DFT results

Compound & Symmetry & System & Functional & min. optical phonon freq. at Γ (imag. as negative) [1/cm] \\
\hline
AuH4WNS4 & I-4 & on the lattice of AgH4WNS4 & rVV10 & -174.8 \\